Computed values

Crystal; System; Method; Remark; Distance from the As atom to its nearest neighbour, Hf (charge -3) [Å]
ferroelectric orthorhombic hafnium oxide; interstitial As atom; HSE; the guest may have taken a host atom's site; 2.46